First-principles data

compound	case	theory	remark	result
CF4 adsorbed on hydroxylated anatase TiO2(001), with 4.7 terminal OH per nm²	coverage 0.78 per nm², intact	rev-vdW-DF2//r²SCAN+rVV10	not checked against measurements; the real surface's reconstruction is left out	ΔE$_{ads}$ (negative means binding) -0.18 eV
Ta(NMe2)5 adsorbed on Si(100)-(2×1), with one OH and one H on each dimer, and every OH on the same side of the row	coverage 0.85 per nm², intact	RPBE-D3//r²SCAN+rVV10	not checked against measurements	ΔE$_{ads}$ (negative means binding) -0.68 eV
SiI$_3$N(C(CH$_3$)(NCH(CH$_3$)$_2$))(CH(CH$_3$)$_2$) surface species on (110)-oriented, Co/Si-terminated CoSi$_2$	-	r²SCAN+rVV10//rev-vdW-DF2	the same calculation in rev-vdW-DF2 missed its lab check; a lower, chelated state may have been missed	binding energy to the surface (negative if bound) -0.95 eV; formation energy with gas-phase CH$_4$, NH$_3$, SiH$_4$, HI and H$_2$ molecules as reference 3.97 eV
CH$_3$F adsorbed on the clean Mo(110) surface	molecular adsorbate, areal density 0.89 nm⁻²	r²SCAN+rVV10	this method missed its lab check	ΔE$_{ads}$ (negative means binding) -0.46 eV
H$_2$S adsorbed on the hydroxylated ($\bar{1}$11) surface of monoclinic ZrO$_2$ carrying 2.3 terminal OH, 2.3 bridging OH and 2.3 H$_2$O per nm²	molecular adsorbate, areal density 0.75 nm⁻²	r²SCAN+rVV10	not checked against measurements	ΔE$_{ads}$ (negative means binding) -0.68 eV
Ta(CH$_3$O)$_5$ on the CH$_3$-modified Al$_3$Ta(110) slab (aluminum termination, initial CH$_3$ surface density 7.5 per nm²)	slab area 1.86 × 10⁻¹⁴ cm² per cell	RPBE//rev-vdW-DF2	the same calculation in rev-vdW-DF2 missed its lab check on clean surfaces	binding energy to the surface (negative if bound) 0.49 eV
adsorbed Si$_2$H$_6$ on a fluorinated wz-ZnO (10$\bar{1}$0) surface carrying 11.9 F atoms per nm²	molecular adsorbate, areal density 0.75 nm⁻²	HSE06-D3//r²SCAN+rVV10	not checked against measurements; the surface is metastable, as it has a lower form; at best metastable, as a reacted form is lower in r2SCAN+rVV10	ΔE$_{ads}$ (negative means binding) -0.53 eV
SiH4 adsorbed on bare α-MoO3(010)	coverage 0.77 per nm², intact	rev-vdW-DF2//r²SCAN+rVV10	not checked against measurements; at best metastable, as a reacted form is lower in r2SCAN+rVV10	ΔE$_{ads}$ (negative means binding) -0.15 eV
Ru(0001) with adsorbed cyclo-C(CH$_3$)CH$_2$CH$_2$CH$_2$CH	-	optB88-vdW//rev-vdW-DF2	the same calculation in rev-vdW-DF2 missed its lab check	binding energy to the surface (negative if bound) -1.40 eV; E$_{form}$ using CH$_4$ gas and H$_2$ gas as references 3.85 eV
BH$_3$ adsorbed on the clean Rh(111) surface	molecular adsorbate, areal density 1.01 nm⁻²	r²SCAN+rVV10	this method missed its lab check; counts from the monomer, though the vapour can be largely dimers	ΔE$_{ads}$ (negative means binding) -2.98 eV
NMe3 adsorbed on bare W(110)	molecular adsorbate, areal density 0.88 nm⁻²	rev-vdW-DF2	the same calculation in r2SCAN+rVV10 missed its lab check	ΔE$_{ads}$ (negative means binding) -1.23 eV
benzotriazole adsorbed on bare Cu2O(111)	molecular adsorbate, areal density 0.81 nm⁻²	HSE06-D3//r²SCAN+rVV10	-	ΔE$_{ads}$ (negative means binding) -2.02 eV
CF$_2$ on the siloxane-terminated α-quartz SiO$_2$(0001) surface	molecular adsorbate, areal density 0.70 nm⁻²	RPBE-D3//r²SCAN+rVV10	not checked against measurements	ΔE$_{ads}$ (negative means binding) -0.13 eV
HF adsorbed on a bare Si$_{0.5}$Ge$_{0.5}$(100) slab, p(2×2), dimers buckled	molecular adsorbate, areal density 0.82 nm⁻²	r²SCAN+rVV10	this method missed its lab check; one random arrangement of the alloy	ΔE$_{ads}$ (negative means binding) -0.35 eV
adsorbed SiH$_3$(NiPr$_2$) on the hydroxylated ($\bar{1}$11) surface of monoclinic HfO$_2$, with 2.3 terminal and 2.3 bridging OH groups per nm²	molecular adsorbate, areal density 0.76 nm⁻²	HSE06-D3//r²SCAN+rVV10	not checked against measurements	ΔE$_{ads}$ (negative means binding) -1.29 eV
Al(CH$_3$CH(CH$_2$)CH$_3$)2Cl on the Al termination of RuAl(100)	-	RPBE//rev-vdW-DF2	the same calculation in rev-vdW-DF2 missed its lab check	binding energy to the surface (negative if bound) -0.46 eV; formation energy relative to Al(s), CH$_4$(g), HCl(g) and H$_2$(g) 4.78 eV
AlMe2Cl adsorbed on GaN(10-10), with one NH2 on each top Ga and one H on each top N	molecular adsorbate, areal density 1.01 nm⁻²	HSE06-D3//r²SCAN+rVV10	not checked against measurements; counts from the monomer, though the vapour can be largely dimers	ΔE$_{ads}$ (negative means binding) -2.08 eV
SiH$_3$(OH) on hydroxylated α-Al$_2$O$_3$(0001) with 15.3 bridging OH per nm²	molecular adsorbate, areal density 0.73 nm⁻²	RPBE-D3//r²SCAN+rVV10	not checked against measurements	ΔE$_{ads}$ (negative means binding) -0.80 eV
NH$_2$ adsorbed on the clean β-Ga$_2$O$_3$(010) surface	molecular adsorbate, areal density 0.73 nm⁻²	rev-vdW-DF2//r²SCAN+rVV10	not checked against measurements; the gap nearly closes, so it's sensitive to the cell and method; the surface is metastable, as it has a lower form	ΔE$_{ads}$ (negative means binding) -3.15 eV
bis(cyclopentadienyl)ruthenium adsorbed on a bare Ir(111) slab	molecular adsorbate, areal density 0.98 nm⁻²	r²SCAN+rVV10	this method missed its lab check; partly dissociated, with a bond stretched by over 18%; at best metastable, as a reacted form is lower in r2SCAN+rVV10	ΔE$_{ads}$ (negative means binding) -1.61 eV
Sn(NMe2)4 adsorbed on bare Ge(100), with buckled dimers (p(2×2))	molecular adsorbate, areal density 0.78 nm⁻²	r²SCAN+rVV10	this method missed its lab check; at best metastable, as a reacted form is lower in r2SCAN+rVV10	ΔE$_{ads}$ (negative means binding) -2.59 eV
Al(CH$_3$)$_2$Cl adsorbate on Al$_3$Ti(110), Al-terminated	-	r²SCAN+rVV10//rev-vdW-DF2	the same calculation in rev-vdW-DF2 missed its lab check; an adsorbate has partly split; some starts fell apart, so it may be short-lived	binding energy to the surface (negative if bound) -1.09 eV; formation energy relative to Al(s), CH$_4$(g), HCl(g) and H$_2$(g) -0.87 eV
atomic Cl adsorbed on diamond(100)-(2×1), with one H on each dimer atom	at an adsorbate coverage of 0.99 per square nanometre	HSE06-D3//r²SCAN+rVV10	not checked against measurements; the gap nearly closes, so it's sensitive to the cell and method	ΔE$_{ads}$ (negative means binding) -0.67 eV; adsorption energy relative to ½ Cl$_2$ 0.64 eV
propene adsorbed on bare Cu(111)	molecular adsorbate, areal density 1.14 nm⁻²	rev-vdW-DF2	the same calculation in r2SCAN+rVV10 missed its lab check	ΔE$_{ads}$ (negative means binding) -0.44 eV
WF$_6$ on a free-standing WS$_2$ monolayer	molecular adsorbate, areal density 0.72 nm⁻²	rev-vdW-DF2//r²SCAN+rVV10	not checked against measurements	ΔE$_{ads}$ (negative means binding) -0.23 eV
AlCl2I adsorbed on Al/Ir-terminated IrAl(110)	-	RPBE//rev-vdW-DF2	the same calculation in rev-vdW-DF2 missed its lab check	binding energy to the surface (negative if bound) -1.57 eV; formation energy relative to Al(s), HCl(g), HI(g) and H$_2$(g) -4.38 eV
Mo$_2$N(001) slab (β phase, Mo/N termination) with HCl adsorbed	-	RPBE//rev-vdW-DF2	the same calculation in rev-vdW-DF2 missed its lab check; some starts fell apart, so it may be short-lived	binding energy to the surface (negative if bound) 0.04 eV
H$_2$O on clean NiSi(010) (Pnma setting, b the shortest axis)	molecular adsorbate, areal density 0.89 nm⁻²	rev-vdW-DF2	not checked against measurements; the thin slab distorts; the surface is metastable, as it has a lower form	ΔE$_{ads}$ (negative means binding) -0.61 eV
Ti(CH3CH(CH3)O)4 adsorbed on Si-terminated C54-TiSi2(111) precovered with 8.8 Si per nm²	slab area 1.82 × 10⁻¹⁴ cm² per cell	r²SCAN+rVV10//rev-vdW-DF2	the same calculation in rev-vdW-DF2 missed its lab check on clean surfaces; the search may have missed a lower arrangement of the layer	binding energy to the surface (negative if bound) -1.89 eV
H2O adsorbed on Ni-terminated δ-Ni2Si(100) (axes b < a < c)	-	optB88-vdW//rev-vdW-DF2	the same calculation in rev-vdW-DF2 missed its lab check	binding energy to the surface (negative if bound) -0.66 eV
AlMe2Cl adsorbed on 4H-SiC(000-1), with one H on each top C atom	coverage 1.02 per nm², intact	RPBE-D3//r²SCAN+rVV10	not checked against measurements; counts from the monomer, though the vapour can be largely dimers	ΔE$_{ads}$ (negative means binding) -0.51 eV
MoF6 adsorbed on bare monoclinic WO3(001)	coverage 0.92 per nm², intact	HSE06-D3//r²SCAN+rVV10	not checked against measurements	ΔE$_{ads}$ (negative means binding) -0.68 eV